Computed values

We ran r2SCAN on Ni2Mg3La3 [C2/m] and found that its elastic constant (C11) is 62.7 GPa, its elastic constant (C12) is 40.6 GPa, its elastic constant (C13) is 20.0 GPa, its elastic constant (C22) is 69.4 GPa, its elastic constant (C23) is 35.2 GPa and its elastic constant (C33) is 94.3 GPa.